Simulation summary

DFT-r2SCAN run on Se-doped AlP (F-43m, 6.25% of P sites substituted, 1.5×10²¹ cm⁻³), periodically repeated neutral dopants, lattice constants fixed at the undoped r2SCAN values, no SOC (remark: not checked against measurements) finished: doping-induced shift of the lowest level of the split conduction band edge = -0.269 eV, spectral weight of the lowest sublevel of the split CBM = 33 %, shift with doping of the next-to-lowest level of the split conduction band minimum (CBM) = 0.030 eV, unfolding weight of the second CBM sublevel in order of increasing energy = 67 %
a mean-field microkinetic model on r2SCAN+rVV10//rev-vdW-DF2 (worse than guessing on published processes) run on thermal ALD of Mo5Si3 on Si-terminated Mo5Si3(110) from MoF5, then SiH4, then H2, doses: 10 Pa for 2 s then 100 Pa for 10 s then 100 Pa for 10 s, with 5 s purges (remark: this model missed its lab check; growth from the precursor alone may be false; some by-products' volatility is assumed; saturation is unsure, as dense layers rebuild the surface; no growth of Mo5Si3; that may be false, as this functional puts deposition too far uphill) finished: net areal density of Mo atoms added per cycle at 100 °C = 0.00 atoms/nm², net areal density of Si atoms added per cycle at 100 °C = 0.00 atoms/nm²
DFT-HSE06 run on orthorhombic PbZrO₃ in Pbam, #55, substitutional Sr on the Zr site (remark: the host's gap is unsure) finished: (2-/0) charge transition level above the VBM = 0.78 eV, (2-/0) charge transition level below the CBM = 3.15 eV
RPBE on rescaled r2SCAN geometries run on additional Ar atom in a-Ta₃₆Si₁₄N₅₀, in one cell, at the highest saddle of the easiest endless path, with nearby atoms N 2.45, N 2.46, Ta 2.52, N 2.54, N 2.56, Ta 2.58, Ta 2.64, Ta 3.09 Å away, without zero-point energy (remark: not checked against measurements; the chain of hops may not join up in DFT; for H in metallic glasses such barriers are mostly above the measured ones; a learned potential made the glass) finished: activation energy of permeation per atom, from Ar gas = 8.18 eV